Computed values

According to PBEsol on HSE06 geometries, interstitial H next to interstitial H in monoclinic ZrO2 (space group P21/c) (charge +1, spin 1/2, about C1 symmetry, nucleus: Zr with 7 O at 2.04 to 2.32 Å, 4.0 Å from the atom with the most spin) (remark: hardly checked against measurements for such a metal; this charge is never the stable one; the orbital term is left out, and may be large; the isotropic part lacks core polarization) has a ⁹¹Zr dipolar hyperfine term T (A∥ = a_iso + 2T) of 1.21 MHz.
At the PBEsol on HSE06 geometries level, La(Zr) in hafnium zirconate (space group Pc) (polar orthorhombic phase, Hf and Zr in alternate (001) planes, charge +1, spin 1, about C1 symmetry, nucleus: Zr with 7 O at 2.02 to 2.28 Å, 6.76 Å from the atom with the most spin) (remark: a lower, rearranged state exists; the defect's images may have set the spin's place; the isotropic part lacks core polarization) shows a ⁹¹Zr dipolar hyperfine term T (A∥ = a_iso + 2T) of -0.46 MHz.